Calculated properties

GGA-PBEsol predicts that MgZrIrGa (space group F-43m) (remark: without LO-TO splitting) has a top zone-centre optical mode of 314 cm⁻¹.
GGA-PBEsol gives BiIn₂Au₂Sb (space group P4̄m2) (+3% biaxial strain parallel to (001), zero out-of-plane strain) (remark: without LO-TO splitting) a top zone-centre optical mode of 118 cm⁻¹.
HSEsol predicts that ZnIrLa (space group P6̄m2) (under uniaxial strain of +0.8% in the [11̄00] direction) (remark: without LO-TO splitting) has a top zone-centre optical mode of 224 cm⁻¹.
MACE-MPA-0 (machine-learned potential) gives V₄W₃Ta₂ (space group P3̄m1) (remark: without LO-TO splitting) a top zone-centre optical mode of 248 cm⁻¹.
r²SCAN gives CuNa₂KO₂ (space group I4/mmm) (remark: without LO-TO splitting) a top zone-centre optical mode of 635 cm⁻¹.
PET-OMat-S (machine-learned potential) predicts that SnZnLi₂Se₂Te₂ (space group C2) (remark: without LO-TO splitting) has a top zone-centre optical mode of 344 cm⁻¹.
GGA-PBEsol gives InCd₂CuSe₄ (space group Cm) (under biaxial strain of +1% in the (010) plane) (remark: without LO-TO splitting) a top zone-centre optical mode of 200 cm⁻¹.
GGA-PBEsol gives ZnMg₂Ba₃ (space group P4/mmm) (remark: without LO-TO splitting) a top zone-centre optical mode of 156 cm⁻¹.
GGA-PBEsol predicts that Rh₅Ta₃ (space group Cmmm) (under biaxial strain of -1.6% in the (001) plane) (remark: without LO-TO splitting) has a top zone-centre optical mode of 227 cm⁻¹.
PET-OMAD-S+D3(BJ) (machine-learned potential) predicts that Mg₂SeCl₂ (space group P3̄m1) (remark: without LO-TO splitting) has a top zone-centre optical mode of 366 cm⁻¹.
GGA-PBEsol gives In₇N₂P₄As (space group R3m) (remark: without LO-TO splitting) a top zone-centre optical mode of 500 cm⁻¹.
PET-OMAD-S (machine-learned potential) predicts that Ta3AlC2 (space group P63/mmc) (remark: without LO-TO splitting) has a top zone-centre optical mode of 653 cm⁻¹.
HSE gives VTaC (space group R3m) (remark: without LO-TO splitting) a top zone-centre optical mode of 692 cm⁻¹.
r²SCAN gives CdZn₄S₅ (space group I4̄m2) (remark: without LO-TO splitting) a top zone-centre optical mode of 332 cm⁻¹.
r²SCAN gives Ba4BiAsO8 (space group Cmmm) (+1.5% uniaxial strain along [100]) (remark: without LO-TO splitting) a top zone-centre optical mode of 654 cm⁻¹.
rVV10 predicts that mercury(I) nitrite (space group P2₁/c) (at a pressure of 1.5 GPa) (remark: without LO-TO splitting) has a top zone-centre optical mode of 1299 cm⁻¹.
r²SCAN gives GaMg₂PN₄ (space group Pmn2₁) (under biaxial strain of +0.8% in the (001) plane) (remark: without LO-TO splitting) a top zone-centre optical mode of 931 cm⁻¹.
PET-OMAD-S (machine-learned potential) predicts that BaAs₃ (space group C2/m) (under biaxial strain of +1.6% in the (001) plane) (remark: without LO-TO splitting) has a top zone-centre optical mode of 235 cm⁻¹.
SOGGA gives HgBa₂P₂ (space group I4/mmm) (remark: without LO-TO splitting) a top zone-centre optical mode of 341 cm⁻¹.
AM05 gives Cu2ZnBr4 (space group P-42m) (remark: without LO-TO splitting) a top zone-centre optical mode of 205 cm⁻¹.
DFT-LDA predicts that hcp elemental iron (remark: without LO-TO splitting) has a top zone-centre optical mode of 352 cm⁻¹.
GGA-PBEsol gives ZnSn2 (space group C2/m) (remark: without LO-TO splitting) a top zone-centre optical mode of 147 cm⁻¹.
r²SCAN gives Ga₅InN₆ (space group P3m1) (remark: without LO-TO splitting) a top zone-centre optical mode of 736 cm⁻¹.
GGA-PBEsol gives baddeleyite-type titania (under biaxial strain of -1.5% in the (001) plane) (remark: without LO-TO splitting) a top zone-centre optical mode of 807 cm⁻¹. Experiment gives unstrained TiO2 (rutile, P42/mnm) a highest zone-centre phonon of 826 cm⁻¹ (B2g, highest Raman-active mode).